| Crystal | Case | Method | Remark | Result |
|---|---|---|---|---|
| nitrogen dangling bond with two N–Si back bonds near the interface between SiO₂ and Si₃N₄ | 6.6 Å into the amorphous Si3N4 from interface 2, total charge 0, reaction: N-H → bare N + H on a nearby anion | HSE06 + transition-state theory with a kT/h prefactor | one path at one site in one model; not checked against measurements | log10 of the zero-point-corrected forward rate per second (at 125 °C) -6.4; log10 of the zero-point-corrected forward rate per second (at 400 °C) 1.7 |
| O-vacancy defect near the interface of an amorphous HfO₂ film on amorphous SiO₂ | 0.3 Å into the amorphous SiO2 from interface 2, total charge +1, reaction: H in the O vacancy → the vacancy + H on a nearby anion | HISS + transition-state theory with a kT/h prefactor | one path at one site in one model; not checked against measurements | log10 of the zero-point-corrected forward rate per second (at 125 °C) -18.8; log10 of the zero-point-corrected forward rate per second (at 400 °C) -5.6 |
| a Ga dangling bond (backed by two As and one O) near the interface of Al2O3 on cation-terminated In0.5Ga0.5As(001) | 0.5 Å into the In0.5Ga0.5As from interface 2, the lower cation-terminated (001) face of In0.5Ga0.5As against Al2O3, total charge 0, reaction: Ga-H + NH3 → Ga-NH2 + H2 | r2SCAN + transition-state theory with a kT/h prefactor | one path at one site in one model; not checked against measurements | log10 of the zero-point-corrected forward rate per second (at 125 °C) -3.7; log10 of the zero-point-corrected forward rate per second (at 400 °C) 3.3; log10 of the zero-point-corrected reverse rate per second (at 125 °C) -2.8; log10 of the zero-point-corrected reverse rate per second (at 400 °C) 3.9 |
| a Ge dangling bond (backed by two Ge and one Si) near the interface of SiO2 on relaxed Si0.25Ge0.75(001) | 0.5 Å into the Si0.25Ge0.75 from interface 2, total charge 0, reaction: Ge• + NH3 → Ge-NH2 + H | LC-ωPBE + transition-state theory with a kT/h prefactor | one path at one site in one model; the bonds that change differ from those named; the released atom ends up bonded, not free; an end point may not be fully relaxed; the reactants have a lower arrangement; not checked against measurements | log10 of the zero-point-corrected forward rate per second (at 125 °C) 5.3; log10 of the zero-point-corrected forward rate per second (at 400 °C) 8.6 |
| regular Si-O bond near the SiO₂/Si(001) interface | 0.5 Å into the Si from interface 1, total charge 0, reaction: Si-O + H2 → Si-H + H-O | r2SCAN+rVV10 + transition-state theory with a kT/h prefactor | one path at one site in one model; not checked against measurements | log10 of the zero-point-corrected forward rate per second (at 125 °C) -13.6; log10 of the zero-point-corrected forward rate per second (at 400 °C) -2.5; log10 of the zero-point-corrected reverse rate per second (at 125 °C) 0.8; log10 of the zero-point-corrected reverse rate per second (at 400 °C) 6.0 |
| regular Si–O bond near the SiO₂/GaN interface on the polar faces | 1.3 Å into the amorphous SiO2 from interface 1, the Ga face, (0001), of GaN against SiO2, total charge 0, reaction: Si-O + NH3 → Si-NH2 + H-O | HSE06 + transition-state theory with a kT/h prefactor | one path at one site in one model; the molecule starts bonded to another atom; not checked against measurements | log10 of the zero-point-corrected forward rate per second (at 125 °C) -29.6; log10 of the zero-point-corrected forward rate per second (at 400 °C) -12.0 |
| near-interface V_O in a HfO₂/SiO₂/Si(110) heterostructure | 0.5 Å into the amorphous SiO2 from interface 1, the upper (110) face of Si against SiO2, total charge 0, reaction: Si-Si + HF → Si-F + H-Si | HISS + transition-state theory with a kT/h prefactor | one path at one site in one model; not checked against measurements | log10 of the zero-point-corrected forward rate per second (at 125 °C) 10.0; log10 of the zero-point-corrected forward rate per second (at 400 °C) 11.4; log10 of the zero-point-corrected reverse rate per second (at 125 °C) -21.5; log10 of the zero-point-corrected reverse rate per second (at 400 °C) -7.2 |
| O vacancy near the interface of SiO₂ on Si₀.₇₅Ge₀.₂₅(001) strained to Si | 2.0 Å into the amorphous SiO2 from interface 1, total charge 0, reaction: Si-Si + HF → Si-F + H-Si | HSE06 + transition-state theory with a kT/h prefactor | one path at one site in one model; may include a change elsewhere in the stack; not checked against measurements | log10 of the zero-point-corrected forward rate per second (at 125 °C) 0.5; log10 of the zero-point-corrected forward rate per second (at 400 °C) 5.8; log10 of the zero-point-corrected reverse rate per second (at 125 °C) -18.8; log10 of the zero-point-corrected reverse rate per second (at 400 °C) -5.6 |
| near-interface V_O at the 4H-SiC(112̄0)/SiO₂ interface | 5.0 Å into the amorphous SiO2 from interface 1, total charge 0, reaction: Si-Si + H2 → Si-H + H-Si | r2SCAN+rVV10 + transition-state theory with a kT/h prefactor | one path at one site in one model; not checked against measurements | log10 of the zero-point-corrected forward rate per second (at 125 °C) -11.3; log10 of the zero-point-corrected forward rate per second (at 400 °C) -1.2; log10 of the zero-point-corrected reverse rate per second (at 125 °C) -23.2; log10 of the zero-point-corrected reverse rate per second (at 400 °C) -8.2 |
| regular O atom near the interface of GeO₂ on Ge(001) | 0.6 Å into the amorphous GeO2 from interface 1, total charge +1, reaction: H in a bond of the channel → H on the interface's O | HSE06 + transition-state theory with a kT/h prefactor | one path at one site in one model; an end point may not be fully relaxed; more than one step, with one saddle converged; the path dips below its start; the reactants have a lower arrangement; not checked against measurements | log10 of the zero-point-corrected forward rate per second (at 125 °C) 4.5; log10 of the zero-point-corrected forward rate per second (at 400 °C) 8.1 |
| a Si dangling bond (backed by three Si) near the interface of Al2O3 on Si(001) | 0.5 Å into the Si from interface 2, the lower (001) face of Si against Al2O3, total charge 0, reaction: among the atoms of Si-Cl + H2O, a step that breaks Si-Cl, Al-O and O-H and forms Si-O, Al-Cl and O-H | r2SCAN+rVV10 + transition-state theory with a kT/h prefactor | one path at one site in one model; a more direct path may be much lower; not checked against measurements | log10 of the zero-point-corrected forward rate per second (at 125 °C) 7.2; log10 of the zero-point-corrected forward rate per second (at 400 °C) 9.7 |
| O vacancy close to the GaN(0001)/Al₂SiO₅ interface | 1.1 Å into the amorphous Al2SiO5 from interface 2, the N face, (000-1), of GaN against Al2SiO5, total charge +1, reaction: H in the O vacancy → the vacancy + H on a nearby anion | r2SCAN + transition-state theory with a kT/h prefactor | one path at one site in one model; may include a change elsewhere in the stack; not checked against measurements | log10 of the zero-point-corrected forward rate per second (at 125 °C) -16.2; log10 of the zero-point-corrected forward rate per second (at 400 °C) -4.1; log10 of the zero-point-corrected reverse rate per second (at 125 °C) -7.0; log10 of the zero-point-corrected reverse rate per second (at 400 °C) 1.4 |